First-principles data

According to MACE-MPA-0 (machine-learned potential), a neutral S-site vacancy (VS) (site 1 of 4) in monoclinic Cd4HgS4Se (space group No. 8) (pure-element reservoirs, 30-atom supercell) has a formation energy E_f of 2.6 eV.

At the DFT (r2SCAN) level, Bi substituting for Si (BiSi) in sillimanite (Al2SiO5) (space group No. 62) (1 in every 4 substituted) shows a net spin magnetic moment per cell of 1 Bohr magnetons and a maximum spin magnetic moment on a single atom of 0.373 Bohr magnetons.

At the SOGGA level, monoclinic Ir4Ni (space group No. 12) shows a magnetization M of 0.0 μB per atom.

At the r²SCAN+rVV10+SOC level, orthorhombic Pb2SeTe (space group No. 59) (remark: doubtful: it includes the strain energy of another functional's geometry) shows an E_form of -0.5 eV/atom.